Task: estimate the LDA result for a (112̄0)-oriented surface of rhombohedral Pd₃Sc₂Sn₂ (R3m) (t_film = 9.1 Å) (remark: doubtful: it includes the strain energy of another functional's geometry).
Answer: surface energy γ 1.54 J/m2

Q: What does r2SCAN+rVV10 give for a neutral Mo self-interstitial in monoclinic Mo₂Se₆Sn (Cm) (calculated in a cell of 27 atoms) (remark: doubtful: the average over energy may be far from the value at the Fermi level itself, and can even change the other way)?
A: The density of electronic states g(E) within roughly 0.4 eV on either side of the Fermi level is 0.195 states/eV per atom.

Task: estimate the LDA result for the (11-20) surface of GaAlBi2 (R3m) (11.2 Å film) (remark: doubtful: the gap is so narrow that the bands may be crossed or inverted).
Answer: calculated bandgap 0.12 eV

Task: estimate the HISS+SOC result for a 2D slab of monoclinic NbSe₄Zr (P2/m) (1-layer slab) (remark: doubtful).
Answer: work function φ 5.21 eV

Task: estimate the MACE-MPA-0 (machine-learned potential) result for Mn6Fe6Co2Ni (Cm).
Answer: polycrystalline shear modulus in the Voigt-Reuss-Hill approximation 77.13 GPa, isotropic Young's modulus in the Voigt–Reuss–Hill (VRH) scheme 193.4 GPa, maximum zone-centre vibrational frequency of the computational cell 234.3 cm-1, ΔE_mix vs. R3m Mn₂Fe₂Ni and R3m Mn₂Fe₂Co 3.156 meV atom⁻¹, Poisson's ratio (Hill) 0.254 and longitudinal acoustic velocity (polycrystalline average) 5.215 km s⁻¹

Q: What does PET-MAD-S 1.6 (machine-learned potential) give for monoclinic C₂HfN₂Nb₃ (Cm)?
A: The min. optical phonon freq. at Γ (imag. as negative) is 150.3 cm-1.

Q: What does PBEsol give for orthorhombic As₂SSc₈Se₅ (Immm)?
A: The density of electronic states g(E) within roughly 0.4 eV on either side of the Fermi level is 0.502 states/eV per atom and the ΔE_mix vs. Cmmm Sc₄AsSe₃ and Cmmm Sc₄AsS₃ is 10.45 meV atom⁻¹.

Q: What does r²SCAN give for monoclinic Ge₃Ir₇NiSn (Cm)?
A: The mean bond length at the Ge site for 9-fold coordination is 2.638 angstrom and the mean bond length at the Sn site for 9-fold coordination is 2.699 angstrom.

Task: estimate the r²SCAN result for In on the Ga site (5-fold site) in orthorhombic AlCa₂Ga₃Zn₄ (C222) (sublattice concentration 1/9).
Answer: density of electronic states g(E) within roughly 0.4 eV on either side of the Fermi level 0.313 states/eV per atom

Task: estimate the rMS-RPBEl result for tetragonal K₂O₄OsRb (I4̄m2).
Answer: magnetization M 0.12 μB per atom

Task: estimate the PBEsol result for Ga on the Si site in cubic palladium silicide (Pd₂Si) (Fm3̄m) (sublattice concentration 1/8).
Answer: density of electronic states g(E) within roughly 0.4 eV on either side of the Fermi level 0.423 states/eV per atom

Task: estimate the PET-OMAD-S (machine-learned potential) result for trigonal Pb₅S₃Se₃Sn (P3m1).
Answer: polycrystalline shear modulus in the Voigt-Reuss-Hill approximation 24.31 GPa, isotropic Young's modulus in the Voigt–Reuss–Hill (VRH) scheme 63.03 GPa, second-order elastic constant C11 83.25 GPa, second-order elastic constant C12 28.57 GPa, second-order elastic constant C13 43.28 GPa and second-order elastic constant C33 67.28 GPa

Q: What does PBEsol give for V8Ru (I4/mmm)?
A: The bulk modulus B is 217 GPa.

Task: estimate the r²SCAN result for a (100)-oriented surface of orthorhombic AsCuSe (Pnma) (t_film = 11.6 Å).
Answer: density of electronic states g(E) within roughly 0.2 eV on either side of the Fermi level 0.053 states/eV per atom

Task: estimate the r²SCAN result for a (100)-oriented surface of tetragonal CoSb₂Sm (P4/nmm) (t_film = 4.3 Å).
Answer: calculated bandgap 0.00 eV

Q: What does r²SCAN give for P on the O site (next to 2 Ca and 3 Ti) in orthorhombic CaO₄Ti₂ (Cmcm) (sublattice concentration 1/24)?
A: The density of electronic states g(E) within roughly 0.4 eV on either side of the Fermi level is 0.421 states/eV per atom.